First-principles data

Task: estimate the r2SCAN+rVV10 result for FrPaAs2 (R-3m, No. 166).
Answer: hole effective mass in the ab plane 0.98 mₑ and effective hole mass along the crystallographic c axis 1.8 mₑ

Q: What does r2SCAN+U give for MnScPaO6 (P312, No. 149)?
A: The hole effective mass in the ab plane is 4.3 mₑ and the effective hole mass along the crystallographic c axis is 1.2 mₑ.

Task: estimate the r2SCAN+rVV10 result for RbHS3 (P21, No. 4).
Answer: valence-band hole effective mass at an angle of 5° to a 1.1 mₑ, hole effective mass along the b axis 7.2 mₑ and valence-band hole effective mass at an angle of 5° to the reciprocal axis c* 16 mₑ

Q: What does r2SCAN+rVV10 give for C16H15NO5 (P21, No. 4)?
A: The m_h* (∥ a) is 2.7 mₑ and the hole effective mass along the b axis is 19 mₑ.

Q: What does r2SCAN give for K2PbCdO4 (P2/m, No. 10)?
A: The hole effective mass along the b axis is 1.0 mₑ, the m_h* at 16° from [101] is 3.4 mₑ and the m_h* at 10° from [10−1] is 8.8 mₑ.

Q: What does r2SCAN+rVV10 give for Ba3PbCl8 (I4/mmm)?
A: The hole effective mass in the ab plane is 1.6 mₑ and the effective hole mass along the crystallographic c axis is 5.2 mₑ.

Task: estimate the r2SCAN result for ordered W0.5Mo0.5O3 (Amm2, No. 38).
Answer: effective hole mass along the crystallographic c axis 1.7 mₑ, m_h* (∥ a) 1.7 mₑ and hole effective mass along the b axis 1.8 mₑ

Task: estimate the r2SCAN+U+rVV10 result for Mg3VI8 (R-3m, No. 166).
Answer: hole effective mass in the ab plane 9.9 mₑ and effective hole mass along the crystallographic c axis 14 mₑ

Q: What does r2SCAN+rVV10 give for RaAtF (P4/nmm)?
A: The hole effective mass in the ab plane is 1.1 mₑ and the effective hole mass along the crystallographic c axis is 29 mₑ.

Task: estimate the r2SCAN+rVV10 result for RbBeScSe3 (Cmcm).
Answer: m_h* (∥ a) 0.21 mₑ, effective hole mass along the crystallographic c axis 1.6 mₑ and hole effective mass along the b axis 4.8 mₑ

Q: What does r2SCAN give for Li2MgHfSe4 (P2/m, No. 10)?
A: The hole effective mass along the b axis is 0.47 mₑ, the valence-band hole effective mass at an angle of 2° to a is 0.76 mₑ and the valence-band hole effective mass at an angle of 2° to the reciprocal axis c* is 2.7 mₑ.

Task: estimate the r2SCAN result for RaZr(AsO4)2 (C2/m).
Answer: hole effective mass along the b axis 2.2 mₑ, m_h* at 17° from [10−1] 3.0 mₑ and m_h* at 13° from [101] 37 mₑ

Task: estimate the r2SCAN+rVV10 result for CsKAgBr3 (P21/m).
Answer: hole effective mass along the b axis 2.2 mₑ and m_h* at 2° from [101] 4.1 mₑ

Task: estimate the r2SCAN+U result for Fe3CrV2(PO4)6 (P1, No. 1).
Answer: m_h* at 18° from [10−1] 11 mₑ, m_h* at 13° from [01−1] 24 mₑ and m_h* at 8° from [111] 38 mₑ

Q: What does r2SCAN give for Sr3Ga3NbSi2O14 (P321)?
A: The hole effective mass in the ab plane is 18 mₑ and the effective hole mass along the crystallographic c axis is 2.5 mₑ.

Task: estimate the r2SCAN+rVV10 result for Rb2KPdO2 (Pnnm, No. 58).
Answer: m_h* (∥ a) 7.4 mₑ, effective hole mass along the crystallographic c axis 12 mₑ and hole effective mass along the b axis 17 mₑ

Q: What does r2SCAN+rVV10 give for Ga2Te5 (Cmc21, No. 36)?
A: The m_h* (∥ a) is 0.24 mₑ, the effective hole mass along the crystallographic c axis is 0.59 mₑ and the hole effective mass along the b axis is 3.5 mₑ.

Q: What does r2SCAN+U give for Na3UCl7 (P1, No. 1)?
A: The m_h* at 17° from [1−11] is 21 mₑ and the effective mass of holes at 20° to the ac-plane normal is 41 mₑ.

Q: What does r2SCAN+rVV10 give for K2ErBiSe4 (P2/m)?
A: The valence-band hole effective mass at an angle of 2° to a is 0.50 mₑ, the hole effective mass along the b axis is 2.1 mₑ and the valence-band hole effective mass at an angle of 2° to the reciprocal axis c* is 6.7 mₑ.

Task: estimate the r2SCAN+U+rVV10 result for ZnCo2Cl6 (C2/c).
Answer: m_h* (∥ a) 4.4 mₑ, hole effective mass along the b axis 5.0 mₑ and hole effective mass perpendicular to the ab plane 7.9 mₑ

Task: estimate the r2SCAN result for Bi2O(SO4)2 (P-1).
Answer: hole effective mass at 8° from the a* axis 12 mₑ, effective mass of holes at 10° to the ac-plane normal 20 mₑ and effective mass of holes at 13° to the c-axis 44 mₑ

Q: What does r2SCAN give for CaMg2FeH8 (P-3m1, No. 164)?
A: The hole effective mass in the ab plane is 11 mₑ and the effective hole mass along the crystallographic c axis is 6.7 mₑ.

Task: estimate the r2SCAN+rVV10 result for Cs2TcIBr5 (I4mm, No. 107).
Answer: hole effective mass in the ab plane 1.6 mₑ and effective hole mass along the crystallographic c axis 1.0 mₑ

Task: estimate the r2SCAN+rVV10 result for Na2Sn2S3 (Cm, No. 8).
Answer: m_h* (∥ a) 0.48 mₑ, hole effective mass along the b axis 1.1 mₑ and hole effective mass perpendicular to the ab plane 3.7 mₑ